HSE06 hybrid DFT predicts that B-site Ni in boron nitride (BN) (F-43m, No. 216) (charge 0, spin 3/2, about Td symmetry, nucleus: N with 3 B at 1.53 Å and 1 Ni at 1.79 Å, 1.79 Å from the atom with the most spin, mean of 4 alike) has a p-projected spin magnetization within the atom's PAW sphere of 0.161 electrons.
HSE06 hybrid DFT predicts that the Ba-F pair (Ba_{Hf}–F_{i}) in monoclinic hafnium oxide (P2_1/c, No. 14) (charge 0, spin 1/2, about C1 symmetry, nucleus: O with 3 Hf at 2.05 to 2.16 Å and 1 O at 2.33 Å, 2.33 Å from the atom with the most spin) (remark: a lower, rearranged state exists) has a p-projected spin magnetization within the atom's PAW sphere of 0.161 electrons.
HSE06 hybrid DFT gives the Ge-N pair (Ge_{Zr}–N_{O}) in monoclinic zirconia (charge 0, spin 1/2, on the O site with 3 Zr at a mean 2.09 Å, about C1 symmetry, nucleus: O with 1 Ge at 1.86 Å and 2 Zr at 2.07 to 2.18 Å, 2.73 Å from the atom with the most spin) (remark: this charge is never the stable one) a p-projected spin magnetization within the atom's PAW sphere of 0.013 electrons.
HSE06 hybrid DFT predicts that Mn on Al's site in wurtzite AlN (P63mc) (charge +2, spin 1, about C3v symmetry, nucleus: N with 1 Mn at 1.80 Å and 3 Al at 1.98 to 2.00 Å, 1.8 Å from the atom with the most spin, mean of 3 alike) has a p-projected spin magnetization within the atom's PAW sphere of -0.056 electrons.